DFT results

compound & space group & functional & result \\
\hline
C$_{8}$H$_{24}$As$_{6}$BiN$_{2}$RbS$_{12}$ & R$\bar{3}$ & r2SCAN+rVV10 & electrons per atom (filled shells, C 2p) 3.1; band centre from the valence band top (filled shells, C 2p) -6.44 eV; electrons per atom (filled shells, As 4s) 1.8; band centre from the valence band top (filled shells, As 4s) -10.15 eV; electrons per atom (filled shells, As 4p) 2.3; band centre from the valence band top (filled shells, As 4p) -3.48 eV \\
Y$_{6}$Cu$_{8}$P$_{8}$O$_{3}$ & C222 & r2SCAN meta-GGA & electrons per atom (filled shells, O 2p) 4.9; band centre from the Fermi level (filled shells, O 2p) -4.68 eV \\
LaNiGa$_{2}$ & R$\bar{3}$m & r2SCAN meta-GGA & electrons per atom (filled shells, Ga 4s) 1.1; band centre from the Fermi level (filled shells, Ga 4s) -6.35 eV; electrons per atom (filled shells, Ga 4p) 2.2; band centre from the Fermi level (filled shells, Ga 4p) -2.62 eV \\
Sn$_{3}$Bi & P4/mmm & r2SCAN+rVV10 & electrons per atom (filled shells, Bi 6p) 3.1; band centre from the Fermi level (filled shells, Bi 6p) -2.93 eV \\
Y$_{4}$Ge$_{3}$ & I$\bar{4}$3d & r2SCAN meta-GGA & electrons per atom (filled shells, Y 4d) 1.9; band centre from the Fermi level (filled shells, Y 4d) -2.43 eV; electrons per atom (filled shells, Ge 4s) 1.4; band centre from the Fermi level (filled shells, Ge 4s) -8.43 eV; electrons per atom (filled shells, Ge 4p) 3.3; band centre from the Fermi level (filled shells, Ge 4p) -2.18 eV \\
Tl2CaBr8 & C2/m & r2SCAN+rVV10 & electrons per atom (filled shells, Tl 6s) 1.2; band centre from the valence band top (filled shells, Tl 6s) -5.88 eV; electrons per atom (filled shells, Tl 6p) 1.4; electrons per atom (filled shells, Br 4p) 5.4; band centre from the valence band top (filled shells, Br 4p) -1.31 eV \\
RhTiBaP2 & I-4m2 & r2SCAN meta-GGA & electrons per atom (filled shells, Ba 5p) 6.0; band centre from the Fermi level (filled shells, Ba 5p) -13.86 eV; electrons per atom (filled shells, Ti 3d) 2.9; band centre from the Fermi level (filled shells, Ti 3d) -2.23 eV; electrons per atom (filled shells, Rh 4d) 8.4; band centre from the Fermi level (filled shells, Rh 4d) -2.91 eV \\
NaPtCl$_{5}$ & C2/c & r2SCAN+rVV10 & electrons per atom (filled shells, Pt 5d) 8.0; band centre from the valence band top (filled shells, Pt 5d) -4.11 eV; electrons per atom (filled shells, Cl 3p) 5.4; band centre from the valence band top (filled shells, Cl 3p) -2.46 eV \\
Li$_{3}$(NH$_{3}$)$_{12}$AsSe$_{4}$ & I$\bar{4}$3m & r2SCAN+rVV10 & electrons per atom (filled shells, H 1s) 0.5; band centre from the valence band top (filled shells, H 1s) -7.22 eV; electrons per atom (filled shells, Se 4p) 4.7; band centre from the valence band top (filled shells, Se 4p) -0.87 eV \\
Rb(NH$_{3}$)$_{2}$Cl & Ibam & r2SCAN+rVV10 & electrons per atom (filled shells, Cl 3p) 5.7; band centre from the valence band top (filled shells, Cl 3p) -0.88 eV \\
AgAu$_{7}$ & Fm$\bar{3}$m & r2SCAN meta-GGA & electrons per atom (filled shells, Ag 4d) 9.9; band centre from the Fermi level (filled shells, Ag 4d) -4.60 eV; electrons per atom (filled shells, Au 5d) 9.8; band centre from the Fermi level (filled shells, Au 5d) -4.30 eV \\
Tl$_{3}$Cr$_{2}$Cl$_{7}$ & I4/mmm & r2SCAN+U+rVV10 & electrons per atom (filled shells, Tl 6s) 2.0; band centre from the Fermi level (filled shells, Tl 6s) -5.21 eV; electrons per atom (filled shells, Tl 6p) 0.7; electrons per atom (filled shells, Cr 3d) 4.6; band centre from the Fermi level (filled shells, Cr 3d) -2.58 eV; electrons per atom (filled shells, Cl 3p) 5.5 \\